| crystal | symmetry | system | theory | remark | energy of substitution [eV] |
|---|---|---|---|---|---|
| glaserite-type K3NaMo2O8 | P-3m1 | S on the O site (SO) (3-fold site), 1 in every 24 substituted | r²SCAN | - | 2.2 |
| Ba5La3S8 | R-3m | Br on the S site (BrS) (next to 4 Ba and 2 La), 1 in every 16 substituted | SG4 | doubtful: it includes the strain energy of another functional's geometry | 1.0 |
| alpha-AgGaO2 | R-3m | Pb substituting for Ga, 1 in 13 | LDA | doubtful: it includes the strain energy of another functional's geometry | 4.2 |
| Hf3Ni4Ge2Si2 | C2/m | Ga substituting for Si, 1 in 6 | HSE | - | 0.8 |
| In5AlPSb5 | P1 | Cd on the In site (CdIn) (site 2 of 5), 1 in every 20 substituted | AM05 | doubtful: it includes the strain energy of another functional's geometry | 0.3 |
| infinite-layer CaCuO2 | - | Si on the Cu site (SiCu), 1 in every 8 substituted | PET-OMAD-S (machine-learned potential) | - | -4.5 |
| open-framework elemental silicon (Si24) | - | Zn at a substitutional site (ZnSi) (site 1 of 3), 1 in every 60 substituted | r2SCAN+rVV10 | doubtful | 2.0 |
| CaV2O5 | Pmmn | Cr on the vanadium site (Cr(V)), 1 in every 8 substituted | GGA-PBEsol | not the ground state | 1.8 |
| A15 V3Pd | - | Cd on the Pd site (Cd(Pd)), 1 in every 8 substituted | GGA-PBEsol | - | 1.7 |
| WAl12 | Im-3 | Cu on the Al site (CuAl), 1 in every 48 substituted | r²SCAN | doubtful | 0.5 |
| Zr2Ti2VC5 | R-3m | P substituting for C (next to 3 Ti and 3 Zr), 1 in 20 | r²SCAN | - | 0.7 |
| HfGeSiN4 | I212121 | Sb on the Si site (SbSi), 1 in every 4 substituted | HSE | doubtful: it includes the strain energy of another functional's geometry | 6.4 |